Calculated properties

When the gas-phase reaction Pb(OMe)4 → PbH(OMe)3 + HCHO is calculated with transition-state theory on r2SCAN-D4//PBE0-D3(BJ) (remark: not checked against measurements), the log10 of the high-pressure rate constant in s⁻¹ (200 °C) is -4.9, the log10 of the high-pressure rate constant in s⁻¹ (300 °C) is -1.7 and the log10 of the high-pressure rate constant in s⁻¹ (400 °C) is 0.6.
When the gas-phase reaction InCl2(NEt2) → InHCl2 + EtN=CHMe is calculated with transition-state theory on PBE0-D3(BJ) (remark: not checked against measurements), the log10 of the high-pressure rate constant in s⁻¹ (200 °C) is -3.1, the log10 of the high-pressure rate constant in s⁻¹ (300 °C) is -0.3 and the log10 of the high-pressure rate constant in s⁻¹ (400 °C) is 1.7.
When the gas-phase reaction HfCl3(NiPr2) → HfHCl3 + iPrN=CMe2 is calculated with transition-state theory on ωB97M-V//PBE0-D3(BJ) (remark: not checked against measurements; the saddle lies below the separated products), the log10 of the high-pressure rate constant in s⁻¹ (200 °C) is -5.2, the log10 of the high-pressure rate constant in s⁻¹ (300 °C) is -1.9 and the log10 of the high-pressure rate constant in s⁻¹ (400 °C) is 0.4.
When the gas-phase reaction Hf(NEtMe)(OMe)3 → Hf(NHMe)(OMe)3 + C2H4 is calculated with transition-state theory on CCSD(T)//PBE0-D3(BJ) (remark: not checked against measurements), the log10 of the high-pressure rate constant in s⁻¹ (200 °C) is -18.1, the log10 of the high-pressure rate constant in s⁻¹ (300 °C) is -12.7 and the log10 of the high-pressure rate constant in s⁻¹ (400 °C) is -8.8.
When the gas-phase reaction SbH2Ph → SbH + C6H6 is calculated with transition-state theory on CCSD(T)//PBE0-D3(BJ) (remark: not checked against measurements; the products need a change of spin), the log10 of the high-pressure rate constant in s⁻¹ (200 °C) is -3.8, the log10 of the high-pressure rate constant in s⁻¹ (300 °C) is -0.9 and the log10 of the high-pressure rate constant in s⁻¹ (400 °C) is 1.2.
We ran transition-state theory on ωB97M(2)//PBE0-D3(BJ) on the gas-phase reaction BH2(NMe2) → BH + HNMe2 (remark: not checked against measurements; the saddle lies below the separated products; the program warned about an electronic state) and found that its log10 of the high-pressure rate constant in s⁻¹ (200 °C) is -39.0, its log10 of the high-pressure rate constant in s⁻¹ (300 °C) is -29.1 and its log10 of the high-pressure rate constant in s⁻¹ (400 °C) is -22.1.
When the gas-phase reaction SnMe3(OiPr) → SnMe3(OH) + propene is calculated with transition-state theory on ωB97M(2)//PBE0-D3(BJ) (remark: not checked against measurements), the log10 of the high-pressure rate constant in s⁻¹ (200 °C) is -14.8, the log10 of the high-pressure rate constant in s⁻¹ (300 °C) is -9.8 and the log10 of the high-pressure rate constant in s⁻¹ (400 °C) is -6.3.
We ran transition-state theory on CCSD(T)//PBE0-D3(BJ) on the gas-phase reaction AlH2Ph → AlH + C6H6 (remark: not checked against measurements) and found that its log10 of the high-pressure rate constant in s⁻¹ (200 °C) is -19.2, its log10 of the high-pressure rate constant in s⁻¹ (300 °C) is -13.4 and its log10 of the high-pressure rate constant in s⁻¹ (400 °C) is -9.4.